Computed values

compound & system & theory & length of the new Si-N bond in the product (shorter of two) [Å] & length of the new Si-N bond in the product (longer of two) [Å] \\
\hline
bare β-Si3N4(0001) & reaction SiH(NMe2)3 → SiH(NMe2)2* + NMe2* (dissociative adsorption), 1.50 nm² cell & r2SCAN+rVV10 & 1.72 & 1.83 \\